Calculated properties

OH-terminated a-SiO2, 4.1 OH/nm², etch step (*O)3Si(OH) + H2O(g) → (*O)2Si(OH)2 + *OH (H2O breaking the Si-O back bond), at a site where one Si atom starts bonded to O at 1.60, O at 1.63, O at 1.64, O at 1.64 Å, 1.45 nm² cell | RPBE//r²SCAN+rVV10 (remark: not checked against measurements; one patch of a glass that a learned potential made; one site of one small amorphous model; the surface is metastable, as it has a lower form) | adsorption energy before reaction (negative if bound) -0.24 eV | reaction energy (from the separated reactants to the product) -0.60 eV | reaction energy (from the separated reactants to the product, at the best site found) -0.84 eV
gas-phase reaction RhCp(vtms)(CO) → RhCp(CO) + SiMe3(vinyl), vtms: vinyltrimethylsilane | r²SCAN-D4//PBE0-D3(BJ) (remark: not checked against measurements; the program warned about an electronic state; a ground state's spin is unsure) | bond dissociation enthalpy at 298 K 213.9 kJ/mol
4H-SiC, native Si interstitial, 4H polytype, charge -1, spin 1/2, about C1 symmetry, nucleus: C with 4 Si at 1.87 to 1.92 Å, 2.66 Å from the atom with the most spin | r²SCAN on HSE06 geometries (remark: this charge is never the stable one; in a test radical the isotropic part was over 25% off the all-electron value) | isotropic ¹³C hyperfine coupling a 34.3 MHz | axial ¹³C hyperfine coupling b (A∥ = a + 2b) 3.68 MHz
gaseous AgCl(NCMe), NCMe: acetonitrile | PBE0-D3(BJ) | dipole moment 12.12 D | HOMO energy -6.74 eV | theoretical HOMO-LUMO gap 5.71 eV | zero-point energy 125.4 kJ/mol | standard entropy at 298 K 348 J/(mol K) | harmonic wavenumber of the strongest infrared band 1457 cm-1
Ti(NMe2)4 adsorbed on bare InP(110), coverage 0.68 per nm², intact | ωB97M-V//r²SCAN+rVV10 (remark: the same calculation in r2SCAN+rVV10 missed its lab check) | adsorption energy (negative if bound) -1.70 eV
gas-phase reaction InMe3(PH3) → InMe3 + PH3 | r²SCAN-D4//PBE0-D3(BJ) (remark: this method missed its lab check) | bond dissociation enthalpy at 298 K 31.6 kJ/mol
the gas-phase dissociative ionization e⁻ + MoEtCl3 → MoCl3⁺ + C2H5 + 2 e⁻ | r²SCAN-D4//ωB97X-D3(BJ) (remark: not checked against measurements) | thermochemical threshold energy at 0 K 10.97 eV
tetragonal MoSi2, r2SCAN structure | hybrid DFT (HSE06) | product ρλ of resistivity and mean free path (constant mean free path, along a) 76.1 ×10⁻¹⁶ Ω m² | product ρλ of resistivity and mean free path (constant mean free path, along c) 66.9 ×10⁻¹⁶ Ω m² | product ρλ of resistivity and mean free path (constant mean free path, from the conductivity's mean over directions) 72.7 ×10⁻¹⁶ Ω m²
S on Se's site in free-standing monolayer WSSe (Janus 2H) | dielectric-dependent range-separated hybrid r²SCAN | most stable charge with Fermi level in mid gap 0.00 e | only stable charge 0.00 e
loss of one H atom from adsorbed BHCl2 to the Mo(111) surface, leaving BCl2* and H* | RPBE//rev-vdW-DF2 (remark: further bonds break past the saddle) | activation barrier from the adsorbed reactant 0.72 eV | energy of the transition state relative to the gas-phase reactant -0.92 eV
amorphous indium-gallium oxide (3:1 In:Ga), O atom (bonded to 1 In and 2 Ga at 1.86 to 2.43 Å), defect-free, quenched sample 2 | r²SCAN with semicore states (remark: such values missed their lab check; a learned potential made the glass) | quadrupole coupling C_Q of ¹⁷O 4.97 MHz
tetragonal BaTiO3 (P4mm, #99), Si interstitial defect, with the pure elements as reservoirs | rev-vdW-DF2 with HSE06 band edges (remark: the perfect host is probably unstable at 0 K; a lower state may be missing; not checked against measurements) | formation energy with Fermi level in mid gap -1.07 eV | most stable charge with Fermi level in mid gap 4 e
gaseous CoCl2, 10 Pa in 100 Pa of N2 | unimolecular rate theory on PBE0-D3(BJ) (remark: the same calculation in ωB97M-V missed its lab check on main-group rates; faster routes may be missing) | log10 of an upper bound on the total one-step unimolecular decomposition rate in s⁻¹ (100 °C) -49.9 | log10 of an upper bound on the total one-step unimolecular decomposition rate in s⁻¹ (200 °C) -35.9 | log10 of an upper bound on the total one-step unimolecular decomposition rate in s⁻¹ (300 °C) -26.8 | log10 of an upper bound on the total one-step unimolecular decomposition rate in s⁻¹ (400 °C) -21.1
Ge, F–As defect pair (F(i)–As(Ge)), in its lowest form at each charge | hybrid DFT (HSE06) | change in formation energy at a hydrostatic volume change of -1.5% (charge 0) 61 meV | change in formation energy at a hydrostatic volume change of +1.5% (charge 0) -59 meV | change in formation energy at -2% biaxial strain in the (001) plane in the most favourable orientation (charge 0) 105 meV | change in formation energy at +2% biaxial strain in the (001) plane in the most favourable orientation (charge 0) -104 meV | change in formation energy at -1% strain under uniaxial stress along [110] in the most favourable orientation (charge 0) 22 meV | change in formation energy at +1% strain under uniaxial stress along [110] in the most favourable orientation (charge 0) -30 meV
anatase TiO2, Rh substitutional on Ti | DFT (r2SCAN) | Bader charge of the Rh atom (defect charge +3) 2.08 e | Bader charge of the Rh atom (defect charge +2) 2.05 e | Bader charge of the Rh atom (defect charge +1) 1.92 e | Bader charge of the Rh atom (defect charge 0) 1.75 e | Bader charge of the Rh atom (defect charge -1) 1.50 e
amorphous-phase InGaZnO4, In atom (with a share of the trapped electrons; neighbours O at 2.04, 2.12, 2.16, 2.29 and 2.52 Å; nearest metal In at 2.85 Å; 4.98 Å from the defect) at interstitial H (charge -1; as a hydroxyl; nearest metals Ga at 2.7 Å, In at 2.8 Å, In at 2.8 Å, Zn at 2.9 Å and In at 2.9 Å) | LAK ΔSCF on r²SCAN geometries (remark: not checked against measurements; a learned potential made the glass; it may ionize in a larger cell; metals trap two of the electrons, and in HSE06 such forms are almost never as stable as charge +1; without the cell's charged background, about 0.2 eV higher per unit of positive charge) | core-level In 3d binding-energy shift (relative to its element's mean in the defect-free film) -0.76 eV